Crystal & Symmetry & Case & Method & Remark & Result \\
\hline
beta-Si3N4 & - & native Si interstitial, charge -1, Cs symmetry, atom: the defect's Si, with 1 N and 2 Si as neighbours & PBEsol at r2SCAN's lattice & - & ωE (stiffest axis, all other atoms clamped) 382 cm-1 \\
4H-SiC & No. 186 & pair made of Si-site As and O in an interstitial position, 4H polytype, charge -1, Cs symmetry, atom: the defect's O, with 3 Si as neighbours & r²SCAN & - & ωE (stiffest axis, all other atoms clamped) 734 cm-1; Einstein wavenumber along the intermediate principal axis (all other atoms fixed) 726 cm-1; ν̃_E (softest axis, all other atoms fixed) 514 cm-1 \\
diamond cubic Si & Fd-3m & interstitial C next to interstitial N, charge 0, Cs symmetry, atom: the defect's N, with 3 Si as neighbours & r²SCAN & - & ωE (stiffest axis, all other atoms clamped) 953 cm-1; Einstein wavenumber along the intermediate principal axis (all other atoms fixed) 641 cm-1; ν̃_E (softest axis, all other atoms fixed) 285 cm-1 \\
monoclinic HfO2 & P21/c & Ti on Hf's site next to interstitial O, charge +2, C1 symmetry, atom: the defect's O, with 2 O, 1 Ti and 1 Hf as neighbours & r²SCAN & - & ωE (stiffest axis, all other atoms clamped) 637 cm-1; Einstein wavenumber along the intermediate principal axis (all other atoms fixed) 505 cm-1; ν̃_E (softest axis, all other atoms fixed) 300 cm-1 \\
InGaZnO4 & No. 10 & pair made of O-site N and H in an interstitial position, Ga and Zn ordered in rows, charge 0, Cs symmetry, atom: the defect's N, with 1 H, 2 Ga and 1 Zn as neighbours & r²SCAN & - & ωE (stiffest axis, all other atoms clamped) 946 cm-1; Einstein wavenumber along the intermediate principal axis (all other atoms fixed) 668 cm-1; ν̃_E (softest axis, all other atoms fixed) 579 cm-1 \\
quartz (SiO2) & No. 154 & pair made of Si-site P and O-site S, charge +1, C1 symmetry, atom: the defect's P, with 3 O and 1 S as neighbours & RPBE at r2SCAN's lattice & - & ωE (stiffest axis, all other atoms clamped) 721 cm-1 \\
HfSiO4 & No. 141 & pair made of Si-site B and H in an interstitial position, charge 0, C1 symmetry, atom: the defect's B, with 3 O as neighbours & r²SCAN & - & ωE (stiffest axis, all other atoms clamped) 1073 cm-1; Einstein wavenumber along the intermediate principal axis (all other atoms fixed) 948 cm-1; ν̃_E (softest axis, all other atoms fixed) 576 cm-1 \\
C & No. 227 & substitutional N dopant, charge 0, C3v symmetry, atom: the defect's N, with 3 C as neighbours & HSE06 at r2SCAN's lattice & - & ωE (stiffest axis, all other atoms clamped) 974 cm-1 \\
molybdenite (MoS2) & No. 194 & pair made of S-site O and Mo-site Ta, 2H polytype, at the measured lattice, charge -1, Cs symmetry, atom: the defect's O, with 1 Ta and 2 Mo as neighbours & r²SCAN & - & ωE (stiffest axis, all other atoms clamped) 524 cm-1; Einstein wavenumber along the intermediate principal axis (all other atoms fixed) 477 cm-1; ν̃_E (softest axis, all other atoms fixed) 465 cm-1 \\
alpha-Al2O3 & R-3c & Hf on Al's site next to N on O's site, charge 0, C1 symmetry, atom: the defect's N, with 3 Al and 1 Hf as neighbours & r²SCAN & the structure may be metastable in r2SCAN & ωE (stiffest axis, all other atoms clamped) 844 cm-1; Einstein wavenumber along the intermediate principal axis (all other atoms fixed) 725 cm-1; ν̃_E (softest axis, all other atoms fixed) 553 cm-1 \\
ordered Hf0.5Zr0.5O2 & No. 7 & pair made of a Zr vacancy and H in an interstitial position, polar orthorhombic phase, Hf and Zr in alternate (001) planes, charge -3, C1 symmetry, atom: the defect's H, with 1 O as neighbours & r²SCAN & - & ωE (stiffest axis, all other atoms clamped) 3604 cm-1; Einstein wavenumber along the intermediate principal axis (all other atoms fixed) 804 cm-1; ν̃_E (softest axis, all other atoms fixed) 441 cm-1 \\
zinc-blende CdTe & No. 216 & H in an interstitial position, charge +1, C3v symmetry, atom: the defect's H, with 1 Te as neighbours & r²SCAN & - & ωE (stiffest axis, all other atoms clamped) 2000 cm-1; Einstein wavenumber along the intermediate principal axis (all other atoms fixed) 313 cm-1; ν̃_E (softest axis, all other atoms fixed) 309 cm-1 \\
diamond-cubic Ge & No. 227 & pair made of a substitutional N dopant and a substitutional Si dopant, at the measured lattice, charge +1, C3v symmetry, atom: the defect's N, with 1 Si and 3 Ge as neighbours & r²SCAN & - & ωE (stiffest axis, all other atoms clamped) 445 cm-1; Einstein wavenumber along the intermediate principal axis (all other atoms fixed) 340 cm-1; ν̃_E (softest axis, all other atoms fixed) 339 cm-1 \\
wurtzite AlN & - & pair made of Al-site Si and an Al vacancy, charge -1, C1 symmetry, atom: the defect's Si, with 4 N as neighbours & r²SCAN & - & ωE (stiffest axis, all other atoms clamped) 634 cm-1; Einstein wavenumber along the intermediate principal axis (all other atoms fixed) 525 cm-1; ν̃_E (softest axis, all other atoms fixed) 506 cm-1 \\
periclase (MgO) & - & pair made of Mg-site B and an O vacancy, charge +3, Cs symmetry, atom: the defect's B, with 3 O and 3 Mg as neighbours & r²SCAN & - & ωE (stiffest axis, all other atoms clamped) 1034 cm-1; Einstein wavenumber along the intermediate principal axis (all other atoms fixed) 998 cm-1; ν̃_E (softest axis, all other atoms fixed) 655 cm-1 \\
Si2N2O & Cmc21 & P on Si's site, charge +1, C1 symmetry, atom: the defect's P, with 1 O and 3 N as neighbours & HSE06 at r2SCAN's lattice & - & ωE (stiffest axis, all other atoms clamped) 692 cm-1 \\